Computed values

Au substituted at the Ru position in non-crystalline Ru₄₆W₂₈N₂₆, averaged over sites by r2SCAN (remark: not checked against measurements; a learned potential made the glass; only 2 sites gave a value) => substitution energy with bulk Au and bulk Ru as reference states 0.69 eV
Ni in the core of the Σ13 (431)[1̄11] STGB in FCC Cu, solute concentration per unit boundary area: 1.02 nm⁻² by RPBE (remark: the same calculation in r2SCAN missed its lab check; the solute's site lies off the boundary plane) => ΔE_seg of the lowest-energy segregation site vs. the most stable bulk Cu site (negative = favourable) 0.02 eV
O vacancy near the SiO₂ interface on the polar faces of 4H-SiC (model 3), 0.7 Å into the amorphous SiO2 from interface 1, the Si face, (0001), of 4H-SiC against SiO2, total charge 0, reaction: among the atoms of Si-Si + H2, a step that breaks H-H and forms Si-H and Si-H by r²SCAN+rVV10 (remark: one path at one site in one model; a more direct path may be much lower; not checked against measurements) => forward activation energy 1.24 eV, backward barrier 3.17 eV
α-cristobalite SiO2(101) with 4.9 single silanols per nm², band of the symmetric C-H stretch of CH3 bonded to Al (2 modes per cell) at the reacting site after the step Hf-O-H* + AlMe3 → Hf-O-AlMe2* + CH4 (earlier: HfCl4 binds at O-H and loses Cl as HCl, then H2O replaces the grafted group's Cl with OH, releasing HCl (three times)), 1.6 nm² cell by r²SCAN+rVV10 (remark: the product may have lower forms) => ⟨d⟩ of the stretching bonds 1.097 Å, axial component of the bond's Cartesian interatomic force constant 29.5 eV/Å²
Ga dangling bond (backed by three As) with Si in place of the Ga near the interface of Al2O3 on In0.5Ga0.5As(110), 1.1 Å into In₀.₅Ga₀.₅As from interface 1 (top (110) face of In₀.₅Ga₀.₅As, in contact with Al₂O₃) by HSE06 (remark: one site in one model; this method missed its lab check) => 29Si isotropic hyperfine interaction at the main spin-bearing atom, charge state +1 -346.0 MHz
surface I-transfer reaction between Al(CH₃CH(CH₂)CH₃)3* and CuI* yielding Al(CH₃CH(CH₂)CH₃)3I* and Cu* on Al/Cu-terminated η2-CuAl(001) (b < c < a) by harmonic transition-state theory on optB88-vdW//rev-vdW-DF2 (remark: the same calculation in rev-vdW-DF2 missed its lab check on barriers; a pose with a barely broken bond is lower; only an estimate, as no saddle converged) => log10(k_f/s⁻¹) at 200 °C, per site at unit coverages 5.9, log10(k_f/s⁻¹) at 300 °C, per site at unit coverages 6.9, log10(k_f/s⁻¹) at 400 °C, per site at unit coverages 7.7
hexagonal Ti₂AlC [P6₃/mmc, no. 194], added Na atom, Al-site kick-out, with the displaced Al kept in the cell by r2SCAN (remark: a structure wasn't relaxed in its final electronic state) => Na site moment, m(Na) 0.11 μB, defect relaxation volume 19.1 Å^3, shortest Na-Ti interatomic distance 2.90 Å, shortest Na-Al interatomic distance 3.06 Å
CH3CH(CH2)CH3 ligand loss, Al(CH3CH(CH2)CH3)2(C5H4Et)(ads) → Al(CH3CH(CH2)CH3)(C5H4Et)(ads) + CH3CH(CH2)CH3(ads), on the Al-terminated NiAl(100) surface by RPBE//rev-vdW-DF2 (remark: this method puts whole depositions too far uphill; a bond is so stretched that an adsorbate may be little more than its pieces; an adsorbate's ring lies on the surface, and has nearly left its metal) => Δ_rE for separately adsorbed species -0.87 eV
As vacancy in the interfacial region of pseudomorphic In₀.₅Al₀.₅As on In₀.₅Ga₀.₅As(001), 3.7 Å from interface 1 on the In₀.₅Ga₀.₅As side, at a site with 2 Ga and 2 In nearest neighbours by r2SCAN (remark: one site in one model; not converged with the cell's size; the same calculation in HSE06 missed its lab check) => defect effective U parameter centered on charge state 0 -0.04 eV, defect effective U parameter centered on charge state -1 0.40 eV
diamond (carbon), O on a lattice site next to Sn on a lattice site (OC–SnC), charge -1, spin 1/2, about C1 symmetry, nucleus: C with 4 C at 1.52 to 1.55 Å, 2.3 Å from the atom with the most spin by HSE06 => carbon-13 contact hyperfine coupling 23.2 MHz, b(¹³C) (where A∥ = a + 2b) 2.43 MHz, net unpaired spin inside the atomic Voronoi polyhedron 0.021 electrons, N_s↑ − N_s↓ in the atom's PAW sphere 0.003 electrons, l = 1 component of the spin population in the atom's PAW sphere 0.009 electrons
monoclinic zirconium oxide [P2₁/c, no. 14], substitutional Co on the Zr site (CoZr), charge 0, spin 5/2, about C1 symmetry, nucleus: O with 1 Co at 1.84 Å and 2 Zr at 2.11 to 2.18 Å, 1.84 Å from the atom with the most spin by DD-PBE0 on HSE06 geometries => isotropic hyperfine parameter a for ¹⁷O -16.9 MHz, axial component of the ¹⁷O hyperfine tensor, (A∥ − A_iso)/2 3.49 MHz, oxygen-17 quadrupole coupling constant (QCC) -1.63 MHz, net unpaired spin inside the atomic Voronoi polyhedron 0.327 electrons
MoF₆/Pd(111), clean surface, molecularly adsorbed at 0.95 per nm² by r²SCAN+rVV10 (remark: this method missed its lab check) => E_ads (negative for stable adsorption) -0.98 eV